First-principles data

Ta-terminated (0001) face of θ-TaN, ordered monolayer of the phosphonic acid C8H19O3P (R-PO(OH)2 → RPO3H* + ½ H2, R = octyl)
functional: BEEF-vdW on rev-vdW-DF2 geometries
remark: this kind of calculation missed its lab check; at one density or more, a head's P has sunk onto the metal, so it's no plain phosphonate; at one density or more, a packing that reacted further is lower, so the layer may not last; at one density or more, a proton has passed between the heads, so the equation gives their average form
packing density with the lowest energy per molecule (out of 3.36, 3.84 and 4.48): 3.84 molecules/nm²

sapphire (Al2O3), Al-site Y paired with a native O interstitial, charge -1, spin 1/2, about C1 symmetry, nucleus: Al with 6 O at 1.84 to 2.02 Å, 1.84 Å from the atom with the most spin
functional: r2SCAN on HSE06 geometries
remark: this charge is never the stable one; the isotropic part lacks core polarization
isotropic ²⁷Al hyperfine coupling a: -15.0 MHz
axial ²⁷Al hyperfine coupling b (A∥ = a + 2b): 0.94 MHz

zb-GaN:Li,Nb with Li on 4.17% and Nb on 4.17% of cation sites, zero external stress, random alloy modelled by one Ga44Li2Nb2N48 SQS
functional: r2SCAN+rVV10
remark: not checked against measurements
lattice constant a: 4.507 Å

amorphous SiO2 with 4.1 OH/nm², band of the O-H stretch of hydrogen-bonded OH bonded to Si (mixed with the O-H stretch of weakly hydrogen-bonded OH bonded to Si; the higher in wavenumber of 2 such; one mode per cell) at the reacting site before the step O-H* + O-Si(nPr)Cl2* → (O)2Si(nPr)Cl* + HCl (earlier: Si(nPr)Cl3 binds at O-H and loses Cl as HCl), in-plane cell area of 1.5 nm²
functional: rev-vdW-DF2
remark: one small patch, and a learned potential made the glass
mean length of the stretching bonds: 0.978 Å

H-capped In0.5Ga0.5P(001)-(2×2), band of the P-H stretch of PH bonded to Ga, In and P (one mode per cell) at the reacting site before the step Zn(CH3)2(g) + H* → ZnCH3* + CH4(g) (at a surface P atom; with one H on each dimer), in-plane cell area of 1.3 nm²
functional: DFT-PBEsol
mean length of the stretching bonds: 1.428 Å

β-Ga2O3, Ga-site Li paired with an O vacancy defect, charge +1, spin 1/2, on the Ga site with 4 O at a mean 1.84 Å and the O site with 3 Ga at a mean 1.91 Å, about C1 symmetry, nucleus: Ga with 4 O at 1.83 to 1.89 Å, 1.89 Å from the atom with the most spin
functional: PBEsol on HSE06 geometries
remark: the sign means little, as η is near 1
quadrupole coupling eQVzz/h of ⁶⁹Ga: -20.2 MHz

CH2 adsorbed on Si-terminated PtSi(011) (axes b < a < c) precovered with 3.8 CH3 per nm², in-plane cell area 1.58 nm²
functional: rev-vdW-DF2
net Bader charge on the adsorbate: -0.82 e
work function change on adsorption: -0.07 eV
highest harmonic wavenumber of the adsorbate: 3111 cm-1

clean TiN(100), Zn atom (in C2H5Zn; bonded to C, and to 2 Ti of the surface) of the adsorbed product of the step ZnEt2 → ZnEt* + Et*, surface concentration Γ = 0.86 nm⁻²
functional: r2SCAN on r2SCAN+rVV10 geometries
remark: the product may have lower forms
Bader charge of Zn (ground state): 0.16 e
Bader charge of Zn (with the core hole, counting its charge): 0.44 e
adsorbate's gain of Bader electrons with the core hole (which overstates the charge transfer): 0.76

Os (P63/mmc), Rh migration by the vacancy mechanism, on Os's site, paired with a vacancy of Os
functional: PBEsol on r2SCAN geometries
remark: the same calculation in r2SCAN missed its lab check on differences between solutes
activation energy of diffusion with equilibrium vacancies: 6.55 eV
activation energy of diffusion at a fixed vacancy concentration: 3.07 eV

InGaZnO4 (P2/m), Zn-site Li paired with an interstitial F atom, ordered cations, spin moment of 4 μB in the +2 charge state and 3 μB in the +1 charge state
functional: HISS
remark: the same atoms are lower as another defect; such barriers missed their lab check, and real ones can be far lower
classical capture barrier from the configuration-coordinate curves (hole capture at charge +1): 0.14 eV

a shorted capacitor of polar (Pca21) HfO2 (001) between Ti-ended TiC(111) electrodes, 8 cation planes thick, rock-salt TiC strained to fit the film, abrupt single-domain model, polarization counted from cubic fluorite
functional: r2SCAN+rVV10
remark: not checked against measurements; the film became distorted at an interface
out-of-plane zero-field polarization of the structure in the film's middle (counted from cubic fluorite): 51.3 μC/cm²
electric displacement field in the film's middle: 49.9 μC/cm²
out-of-plane strain in the film's middle (relative to the bulk at the same in-plane lattice): 0.1 %
mean out-of-plane polar cation-anion offset in the bulk: 0.29 Å

tetragonal SrTiO3 (I4/mcm), Hg on Ti's site, net spin 0 μB at charge 0 and 1 μB at charge -1, in a metastable form at charge 0
functional: DD-r2SCAN
remark: one charge is never the lowest (negative U); depends on the cell's size; may include a distortion of the host itself; such values missed their lab check
emission width at 0 K (electron capture at charge 0): 0.60 eV

splitting of surface-bound CH3CH(CH3)O into surface-bound CH3CH(CH2)O and one hydrogen adatom on the silicon/titanium-terminated (131) face of C54 TiSi2 (a-axis shortest, c-axis longest)
functional: harmonic transition-state theory on r2SCAN+rVV10//rev-vdW-DF2
remark: the same calculation in rev-vdW-DF2 missed its lab check on barriers
log10 of the forward rate constant in s⁻¹ (200 °C): -1.2
log10 of the forward rate constant in s⁻¹ (300 °C): 1.1
log10 of the forward rate constant in s⁻¹ (400 °C): 2.7
log10 of the backward rate constant in s⁻¹ (300 °C, per site at unit coverages): 2.4

amorphous Y2O3, reaction Y-O + NH3 → Y-NH2 + H-O of one molecule with one Y-O bond, at one 2.12 Å bond picked for a low transition state, with the attacked Y bonded to 5 O, and the leaving O to 4 Y at angles of 96°, 98° and 160° to the bond
functional: r2SCAN+rVV10
remark: barely checked against measurements; a learned potential made the glass; other bonds change too; probably about 0.2 eV too low, to judge by coupled cluster on molecules; the search is unsure in glasses with a metal; the attacked bond doesn't fully break
transition-state energy (relative to the free gas and the empty glass): -0.21 eV

reaction SiH3CH3* → SiH2CH3* + H* on Si-terminated IrSi(011) (axes b < a < c) precovered with 8.9 CH3 per nm², in-plane cell area 1.57 nm²
functional: rev-vdW-DF2
remark: the layer has a lower arrangement that the search missed; counts from the reactant's rearranged layer; the top may be too high, as its layer is in a higher form than the reactant's
Si-H distance in the transition state (breaking bond): 1.85 Å
magnitude of the transition state's imaginary frequency (rigid slab): 911 cm-1
net Bader charge on the adsorbate in the transition state: -0.20 e
zero-point correction to the forward barrier: -0.05 eV

Si(100)-(2×1), with one H on each dimer atom, reaction Si-H* + GaEt3 → Si-Et* + GaHEt2 (ligand's swap with surface hydrogen), 1.18 nm² cell
functional: r2SCAN+rVV10
remark: not checked against measurements
activation barrier (from the adsorbed state): 1.09 eV
transition-state energy (relative to the separated reactants): 0.47 eV
reverse barrier (from the adsorbed products): 1.13 eV
overall barrier (largest rise from any state to a later one, desorption included): 1.09 eV

aqueous [Zn(C6H12NO4)(H2O)2]⁺, octahedral, singlet, ligand bound by 2 alcohol OH, 1 amine N and 1 carboxyl O, protonated at coordinated alcohol O ×2; ligand, in any protonation state: bicinate
functional: B3LYP-D4/C-PCM with 12 explicit outer waters
mean bond length from Zn to the ligand's carboxyl O: 2.112 Å
mean bond length from Zn to the ligand's alcohol OH: 2.186 Å
mean bond length from Zn to the ligand's amine N: 2.180 Å
mean bond length from Zn to water: 2.106 Å
number of hydrogen bonds donated to the outer waters: 6
number of hydrogen bonds accepted from the outer waters: 5

rhombohedral LaAlO3 (R-3c), interstitial C (C(i)) diffusion, path: the lowest for long-range travel, charge -2
functional: DFT (r2SCAN)
remark: rough, as the host's stress is far from linear; a rival form or path lies close; it may have changed its form; not checked against measurements
migration barrier at +2% biaxial strain in the (001) plane: 1.936 eV
migration barrier at -1% strain under uniaxial stress along [100] in the most favourable orientation: 2.164 eV

CH3C(CH2)NH2(ads) → CH3C(CH)NH2(ads) + H(ads) on Al/Cu-terminated θ-CuAl2(101)
functional: optB88-vdW//rev-vdW-DF2
remark: not checked against measurements
reaction energy (each species adsorbed separately): -0.04 eV

H interstitial at Si3N4/polar GaN interfaces, 2.7 Å from interface 1 into the amorphous Si3N4 layer, Ga-polar GaN(0001) in contact with a-Si3N4, +2 charge state bonded to 1 N, -1 charge state bonded to 1 Si
functional: HISS
remark: one site in one model; a metastable level in HSE06; the defect moves or rebonds away from this site; the H stays a proton, with its electrons on the stack's own atoms; the same calculation in HSE06 missed its lab check
transition level above valence band of GaN (+1/0): 3.51 eV

the reaction HCl* → Cl* + H* on Al-terminated RuAl(100) precovered with 5.6 Cl per nm², 1.07 nm² cell
functional: r2SCAN+rVV10//rev-vdW-DF2
remark: the same calculation in rev-vdW-DF2 missed its lab check on clean surfaces' barriers; an adsorbed state may be short-lived; the search may have missed a lower arrangement of the layer
activation barrier from the adsorbed reactant: 0.42 eV

GaSb (F-43m), [100] tensile deformation with full transverse and shear relaxation
functional: DFT (r2SCAN)
strain energy (at 30% tensile strain): 434.5 meV/atom
strain energy (at 32.5% tensile strain): 487.0 meV/atom

MgAl2O4 spinel (Fd-3m), Al-site Nb, optimal growth conditions for doping, Nb at -0.4 eV and Al at -2.16 eV on a chemical-potential scale where the pure elements are 0
functional: r2SCAN with HSE06 band edges
remark: not checked against measurements
formation energy with Fermi level at valence band top (charge +2): -5.67 eV
formation energy with Fermi level at valence band top (charge +1): -2.23 eV
formation energy with Fermi level at valence band top (charge 0): 2.37 eV
formation energy with Fermi level at valence band top (charge -1): 8.12 eV
formation energy with Fermi level at valence band top (charge -2): 16.11 eV
formation energy with Fermi level in mid gap: 1.36 eV

zircon-type HfSiO4, Hf-site Y paired with an O vacancy defect, charge 0, spin 1/2, about Cs symmetry, nucleus: O with 1 Si at 1.62 Å and 2 Hf at 2.13 to 2.29 Å, 1.62 Å from the atom with the most spin, mean of 2 alike
functional: r2SCAN on HSE06 geometries
remark: this charge is never the stable one; in a test radical the isotropic part was over 25% off the all-electron value
isotropic ¹⁷O hyperfine coupling a: -34.0 MHz
axial ¹⁷O hyperfine coupling b (A∥ = a + 2b): -10.1 MHz